Calculated properties

clean TiN(100) surface, Mo(CO)6 adsorbed on a full inhibitor layer of octylphosphonic acid (bound by OctPO3H2 → PC8H18O3* + ½ H2; 5.0 per nm²), 1.78 nm² periodic slab, gas held at 10 Pa; transition-state theory on optB88-vdW//r2SCAN+rVV10 (remark: not checked against measurements; with estimated vibrations); log10(equilibrium coverage) of the molecularly adsorbed species at 250 °C, as a fraction of sites and with reactions neglected: -7.8
a-HfO<sub>2</sub> slab with 6.7 surface OH per nm², reaction O-[C4H12NSi]* + MoCl5 → O-MoCl4* + [C4H12NSi]Cl at a full inhibitor layer of bis(dimethylamino)dimethylsilane (bound by SiMe2(NMe2)2 + H* → SiC4H12N* + C2H7N; 1.7 per nm²), less one molecule per cell,, 1.19 nm² periodic slab, gas held at 10 Pa; transition-state theory on r2SCAN+rVV10 (remark: not checked against measurements; its electronic state is in doubt; one patch of a glass that a learned potential made; with estimated vibrations); base-10 logarithm of the per-site net rate in s⁻¹ at 250 °C, assuming no competing reactions: -1.1; base-10 logarithm of the per-site net rate in s⁻¹ at 400 °C, assuming no competing reactions: -1.3; base-10 logarithm of the per-site net rate in s⁻¹ at 550 °C, assuming no competing reactions: -1.4
SiOCH, modeled as methylated amorphous SiO<sub>2</sub> with 2.8 Si-CH<sub>3</sub> and 1.4 OH per nm², reaction O-H* + AlHMe2 → O-AlHMe* + CH4 (AlHMe2 = hydridodimethylaluminium) at a full inhibitor layer of (dimethylamino)trimethylsilane (bound by SiMe3(NMe2) + H* → SiC3H9* + C2H7N; 0.7 per nm²), 1.45 nm² periodic slab, gas held at 10 Pa; transition-state theory on HSE06-D3(BJ)//r2SCAN+rVV10 (remark: not checked against measurements; one patch of a glass that a learned potential made; the slab may have a lower form; with estimated vibrations); base-10 logarithm of the per-site net rate in s⁻¹ at 150 °C, assuming no competing reactions: -9.0; base-10 logarithm of the per-site net rate in s⁻¹ at 250 °C, assuming no competing reactions: -7.6; base-10 logarithm of the per-site net rate in s⁻¹ at 350 °C, assuming no competing reactions: -6.6
bare W(110), tetrakis(dimethylamido)hafnium adsorbed on a full inhibitor layer of butanethiol (bound by BuSH → C4H9S* + ½ H2; 6.1 per nm²), 1.48 nm² cell; rev-vdW-DF2//r2SCAN+rVV10 (remark: not checked against measurements); adsorption energy of the intact molecule, negative when bound: -0.42 eV